{"formula": "amorphous indium gallium zinc oxide with an atomic ratio of In:Ga:Zn = 2:1:3", "case": "O atom (bonded to 1 In and 2 Ga; 2.64 Å from the defect) at interstitial H (charge +1; as a hydroxyl; nearest metals Zn at 2.3 Å, Ga at 2.5 Å, Ga at 2.6 Å, In at 2.6 Å and In at 2.9 Å)", "xc": "LAK on r2SCAN geometries", "remark": "such values missed their lab check; a learned potential made the glass", "quadrupole coupling C_Q of ¹⁷O [MHz]": 4.07}
{"formula": "amorphous InGaO_x (In/Ga = 1/2)", "case": "O atom (bonded to 1 In and 2 Ga; 3.47 Å from the defect) at interstitial H (charge -1; as H on metal; nearest metals Ga at 1.7 Å, In at 1.9 Å, Ga at 3.1 Å, Ga at 3.2 Å and In at 3.2 Å)", "xc": "LAK on r2SCAN geometries", "remark": "such values missed their lab check; a learned potential made the glass; usually not the lowest form at this charge; includes a lasting rearrangement of the glass", "quadrupole coupling C_Q of ¹⁷O [MHz]": 3.38}
{"formula": "amorphous Ga2O3", "case": "O atom (bonded to 3 Ga; 3.60 Å from the defect) at an O vacancy holding one H (charge +1; as H on metal; the missing O was bonded to 3 Ga; nearest metals Ga at 1.9 Å, Ga at 2.1 Å, Ga at 2.1 Å, Ga at 3.0 Å and Ga at 3.2 Å)", "xc": "LAK on r2SCAN geometries", "remark": "such values missed their lab check; a learned potential made the glass", "quadrupole coupling C_Q of ¹⁷O [MHz]": 4.25}
{"formula": "amorphous GaZnO_x (Ga/Zn = 1/2)", "case": "O atom (bonded to 1 Ga and 2 Zn at 1.79 to 1.97 Å), defect-free, quenched sample 3", "xc": "LAK on r2SCAN geometries", "remark": "such values missed their lab check; a learned potential made the glass", "quadrupole coupling C_Q of ¹⁷O [MHz]": 3.06}
{"formula": "amorphous GaZnO_x (Ga/Zn = 2/1)", "case": "O atom (bonded to 2 Ga and 1 Zn; 2.93 Å from the defect) at interstitial H (charge -1; as H on metal; nearest metals Zn at 1.7 Å, Zn at 1.7 Å, Ga at 2.5 Å, Ga at 3.1 Å and Ga at 3.3 Å)", "xc": "LAK on r2SCAN geometries", "remark": "such values missed their lab check; a learned potential made the glass; usually not the lowest form at this charge; includes a lasting rearrangement of the glass", "quadrupole coupling C_Q of ¹⁷O [MHz]": 5.05}
{"formula": "amorphous GaZnO_x (Ga/Zn = 5/1)", "case": "O atom (bonded to 3 Ga; 2.79 Å from the defect) at interstitial H (charge -1; as a hydroxyl; nearest metals Zn at 2.2 Å, Ga at 2.6 Å, Ga at 2.7 Å, Ga at 2.8 Å and Ga at 2.9 Å)", "xc": "LAK on r2SCAN geometries", "remark": "such values missed their lab check; a learned potential made the glass; metals trap two of the electrons; includes a lasting rearrangement of the glass", "quadrupole coupling C_Q of ¹⁷O [MHz]": 4.37}
{"formula": "amorphous InGaO_x (In/Ga = 2/1)", "case": "O atom (bonded to 2 In and 2 Ga at 1.85 to 2.34 Å), defect-free, quenched sample 6", "xc": "r2SCAN with semicore states", "remark": "such values missed their lab check; a learned potential made the glass", "quadrupole coupling C_Q of ¹⁷O [MHz]": 3.50}
{"formula": "amorphous In-Ga-Zn oxide (In:Ga:Zn = 1:3:6)", "case": "O atom (bonded to 1 Ga and 2 Zn at 1.83 to 1.98 Å), defect-free, quenched sample 5", "xc": "r2SCAN with semicore states", "remark": "such values missed their lab check; a learned potential made the glass; the sign means little, as η is near 1", "quadrupole coupling C_Q of ¹⁷O [MHz]": 4.92}